Q: What does r2SCAN meta-GGA give for cubic thallium silver aluminum fluoride (Tl2AgAlF6) (space group Fm-3m)?
A: The electron effective mass is 0.58 m0.

Q: What does r2SCAN meta-GGA give for rhombohedral CdGa4P4S (space group R3m)?
A: The electron effective mass is 0.29 m0.

Q: What does r²SCAN+rVV10 give for monoclinic thallium mercury palladium chloride (Tl2Hg2PdCl8) (space group C2/m)?
A: The electron effective mass is 2.40 m0.

Q: What does r2SCAN meta-GGA give for triclinic BrF6GeTl (space group P1)?
A: The electron effective mass is 0.51 m0.